Simulation summary

compound, symmetry, system, functional, remark, result, experiment
CdHgS2(11-20), R3m, 6.2 Å slab, GGA-PBEsol, -, surface energy 0.36 J/m2, -
Cu2SO4, Fddd, -, HSEsol, -, calculated widest gap near the Fermi level 2.977 eV; calculated gap between filled and empty levels 2.977 eV, -
dhcp Ag(0001), -, 7.1 Å slab, DFT-LDA, -, work function 4.84 eV, Ag (phase not stated): work function 4.64 eV (one particular crystal face)
RhCo, P-6m2, -, GGA-PBE, -, volume 12.8 Å³/atom, -
ZrTiSi4, F222, "(110) surface, 6.4 Å film", GGA-PBE, -, work function 4.05 eV, -
Y2ScInN4, R3m, "neutral Sc-on-In antisite defect, 32-atom cell, μi = μi(pure element)", DFT-LDA, doubtful: it includes the strain energy of another functional's geometry, defect formation energy -4.30 eV, -
Hf3TiO8, I-42m, "neutral O vacancy defect (4-fold site), 24-atom cell, μi = μi(pure element)", r²SCAN, doubtful: it includes the strain energy of another functional's geometry, defect formation energy 6.17 eV, -
Ag3Pt, Pm-3m, -, r²SCAN, -, bulk modulus 137 GPa, -
TiPdSi2(010), P21/m, 5.3 Å slab, GGA-PBEsol, -, mean distance to the nearest neighbour 2.428 Å; distance between the film's outermost nuclei 4.000 Å; shortest distance between two atoms 2.372 Å, -
TiSiN2O, Cc, -, GGA-PBEsol, -, shortest distance between two atoms 1.647 Å, -
NbTi3Si4, Pmmm, "Hf substituting for Ti (site 1 of 3), 8.33% Hf-doped, at a (001) biaxial strain of +1% (ordered structure's axes)", GGA-PBEsol, -, density of states within about 0.4 eV of the Fermi level 0.601 states/eV per atom, -
InTiAs2(11-20), P3m1, 4.2 Å slab, GGA-PBE, -, work function 4.78 eV, -